DFT results

| Compound | Space group | Case | Theory | Remark | Result |
|---|---|---|---|---|---|
| cristobalite-like GeSe$_{2}$ | I$\bar{4}$2d | P$_{Se}$ center, under the most favourable growth conditions for the dopant, Δμ_P = -0.03 eV and Δμ_Se = -0.42 eV relative to the elemental phases | r2SCAN+rVV10 with HSE06 band edges | the defect may not keep this charge in a larger cell; not checked against measurements | formation energy with Fermi level at valence band top (charge +2) 1.30 eV |
| Al(iPr-amd)Cl$_{2}$ on the Al/Co-terminated CoAl(110) surface | - | iPr-amd: N,N'-diisopropylacetamidinate | optB88-vdW//rev-vdW-DF2 | the same calculation in rev-vdW-DF2 missed its lab check; the program warned about an electronic state | adsorption energy (negative if bound) -1.60 eV; formation energy (against Al(s), CH4(g), NH3(g), HCl(g) and H2(g)) 1.04 eV |
| thermal ALD of IrAl on Al/Ir-terminated IrAl(110) from IrCl(CO)3, then Al(CH3)3, then H2 | - | doses: 10 Pa for 2 s then 100 Pa for 10 s then 100 Pa for 10 s, with 5 s purges | a mean-field microkinetic model on r2SCAN+rVV10//rev-vdW-DF2 (worse than guessing on published processes) | this model missed its lab check; growth from the precursor alone may be false; the model has no sink for the precursor's carbon, so any that stays limits growth; saturation is unsure, as dense layers rebuild the surface; unlimited, CVD-like growth from an endless supply of gas; the amount may depend on the film's assumed reach | net Al growth per cycle (400 °C) 180 atoms/nm²; net Ir growth per cycle (400 °C) 180 atoms/nm² |
| HfO$_{2}$:Fe (Pca2₁, 12.5% cation-site substitution, 3.12% of O sites vacant for charge balance) | - | fully relaxed, one Hf$_{28}$Fe$_{4}$O$_{62}$ SQS, uniform switching through the tetragonal P4_2/nmc structure | r2SCAN+rVV10 | not checked against measurements | switching barrier 88.0 meV per formula unit; energy of the reversed state relative to the start, with the dopants left in place 65.8 meV per formula unit; spontaneous polarization (half the charge switched along c) 43.8 μC/cm² |
| elementary step RhCl(PF3)2* → Rh(PF3)2* + Cl* on H-covered Rh(111) with 5.1 preadsorbed H atoms per nm² | - | supercell area of 1.57 nm² | r2SCAN+rVV10//rev-vdW-DF2 | the same calculation in rev-vdW-DF2 missed its lab check on clean surfaces' barriers; the slab's lower magnetic state isn't used | energy of the transition state relative to the gas-phase reactant -3.55 eV; energy of the transition state less that on the clean surface, both relative to the gas 0.11 eV |
| rhombohedral BaTiO$_{3}$ | - | In$_{Ba}$ center | hybrid DFT (HSE06) | - | distance from the In atom to its nearest neighbour, O (charge +1) 2.14 Å; displacement of the In atom from the lattice site (charge +1) 0.76 Å; distance from the In atom to its nearest neighbour, O (charge 0) 2.24 Å; displacement of the In atom from the lattice site (charge 0) 0.54 Å; distance from the In atom to its nearest neighbour, O (charge -1) 2.71 Å; displacement of the In atom from the lattice site (charge -1) 0.12 Å |
| interstitial H at the coincidence interface of B20 CoSi(001) with O-terminated α-quartz SiO2(0001) | - | one solute atom per 1.54 nm², matched at 8:7 surface cells, rotated by 0°, SiO2 strained by 2.9% and 1.8% | DFT (r2SCAN) | not checked against measurements; an idealized interface, with no sites tried inside the SiO2; the partner has distorted; the host has moments that may be an artifact; the interface was relaxed in a higher electronic state | segregation energy from an interstitial site in bulk CoSi (negative if bound) (most stable site) -1.26 eV |
| (0001)-oriented beta-Si$_{3}$N$_{4}$ with surface concentrations of 6.0 NH$_{2}$/nm2 and 6.0 NH/nm2 | - | reaction N-SiH2Cl* + NH2 → N-SiHCl* + NH3 (hydrogen abstraction by a radical; following N-H* + SiH2Cl2 → N-SiH2Cl* + HCl; the grafted Si is bonded to one NH of the surface), A$_{cell}$ = 1.50 nm² | r2SCAN+rVV10 | not checked against measurements | reaction energy (from the separated reactants to the separated products) -0.81 eV; reaction energy (from the separated reactants to the adsorbed products, before desorption) -1.04 eV; desorption energy of the gaseous product 0.23 eV |
| hydroxylated α-cristobalite SiO$_{2}$(101) (single silanols, 4.9 OH/nm²) | - | O atom (in H5HfO3Si; bonded to H and Hf; accepting an H bond from O; one of 2 alike) of the adsorbed product of the step Hf-O-H* + SiH3(NiPr2) → Hf-O-SiH3* + HNiPr2 (earlier: HfCl4 binds at O-H and loses Cl as HCl, then H2O replaces the grafted group's Cl with OH, releasing HCl (three times)), coverage = 0.61/nm2 | r2SCAN ΔSCF on r2SCAN+rVV10 geometries | not checked against measurements; the product may have lower forms | core-level O 1s binding-energy shift (relative to O bonded to 2 H in gaseous H2O) -2.21 eV; initial-state part of the O 1s shift (relative to O bonded to 2 H in gaseous H2O) 0.34 eV; final-state (screening) part of the O 1s shift (relative to O bonded to 2 H in gaseous H2O) -2.55 eV |
| product complex of the gas-phase reaction Zr(N(CH3)2)4 + Si(NH2)4 → Zr(NHSi(NH2)3)(N(CH3)2)3 + HN(CH3)2 | - | singlet; second reactant: a molecular model of an amino group; surface modeled: silicon nitride | ωB97X-D3(BJ) | - | entropy at 298 K and 1 bar relative to the separated reactants -203.7 J/(mol K); Zr-N distance (additional bond between the two reactants) 2.46 Å; Zr-N Mayer bond order (additional bond between the two reactants) 0.39; total Hirshfeld charge on the first reactant's atoms 0.01 e |
| the (100) twin boundary in monoclinic ZrO2 | - | - | DFT-PBEsol | not checked against measurements | work of separation 3.15 J/m² |
| aqueous [MoO$_{2}$(H$_{3}$SiO$_{4}$)$_{2}$(OH)]⁻ ion | - | trigonal bipyramidal, singlet, ligand bound by 2 O, protonated at O ×6; ligand, in any protonation state: silicate | B3LYP-D4/C-PCM with no outer waters | - | highest harmonic wavenumber 3818 cm-1 |